Computed values

PBE0-D3(BJ)//ωB97X-D3(BJ) predicts that the product complex of the gas-phase ligand exchange Al(CH3CH(CH3)O)(CH3)2 + Ga(CH3)3 → Al(CH3)3 + Ga(CH3CH(CH3)O)(CH3)2 (singlet) (remark: not checked against measurements) has a relative enthalpy ΔH at 298 K (isolated reactants taken as zero) of -110.7 kJ/mol.

ωB97M-V//ωB97X-D3(BJ) predicts that the product complex of the gas-phase ligand exchange TaH2Br3 + AlH3 → TaH3Br2 + AlH2Br (singlet) (remark: not checked against measurements) has a relative enthalpy ΔH at 298 K (isolated reactants taken as zero) of -168.7 kJ/mol.

r2SCAN-D4//ωB97X-D3(BJ) predicts that an intermediate of the gas-phase reaction Ti(N(CH3)2)4 + Si(NH2)4 → Ti(N(CH3)2)3(NH2) + Si(NH2)3(N(CH3)2) (singlet, with both the old and the new bonds; second reactant: a molecular model of an amino group; surface modeled: silicon nitride) (remark: not checked against measurements) has a relative enthalpy ΔH at 298 K (isolated reactants taken as zero) of -3.9 kJ/mol.

PW6B95-D3(BJ)//ωB97X-D3(BJ) gives the product complex of the gas-phase ligand exchange Ru(acac)2(CO)2 + SiH2I2 → Ru(acac)I(CO)2 + SiH2IOC(CH3)(CHC(CH3)(O)) (singlet; acac: acetylacetonate) (remark: not checked against measurements) a relative enthalpy ΔH at 298 K (isolated reactants taken as zero) of -99.4 kJ/mol.

PW6B95-D3(BJ)//ωB97X-D3(BJ) (ωB97X-V for some structures) predicts that a reaction intermediate of MoCl4 + Al(C2H5)3 → Mo(C2H5)Cl3 + Al(C2H5)2Cl (ligand exchange, gas phase) (triplet state, old and new bonds both present) (remark: not checked against measurements) has a relative enthalpy ΔH at 298 K (isolated reactants taken as zero) of -115.3 kJ/mol.

PW6B95-D3(BJ)//ωB97X-D3(BJ) predicts that the reactant complex of the gas-phase abstraction Ti(CH3CH(CH3)O)4 + OH → Ti(CH3CH(CH3)O)3(CH3C(CH3)O) + H2O (2S+1 = 2) (remark: not checked against measurements) has a relative enthalpy ΔH at 298 K (isolated reactants taken as zero) of -26.2 kJ/mol.

ωB97M-V//ωB97X-D3(BJ) gives the gas-phase InH2F + AlH3 ligand-exchange product complex before dissociation into InH3 and AlH2F (multiplicity = 1) (remark: not checked against measurements) a relative enthalpy ΔH at 298 K (isolated reactants taken as zero) of -211.2 kJ/mol.

ωB97M-V//ωB97X-D3(BJ) predicts that the gas-phase WOF4 + TiCl4 ligand-exchange product complex before dissociation into WOClF3 and TiCl3F (multiplicity = 1) (remark: not checked against measurements) has a relative enthalpy ΔH at 298 K (isolated reactants taken as zero) of -38.3 kJ/mol.